LuMn6Se8 in Fm-3m by PBEsol (remark: not the ground state) -> net magnetic moment μ 1.7 μB/atom
Gd2Pd6In in P-3m1, -1.5% uniaxial deformation along [0001] by r2SCAN -> net magnetic moment μ 1.6 μB/atom
Y3Fe2B2N3 in I4/mmm, spins ferromagnetic by PBEsol -> net magnetic moment μ 0.2 μB/atom
Fe2Co3Pt2Ni in Pmm2 by PBEsol -> net magnetic moment μ 1.5 μB/atom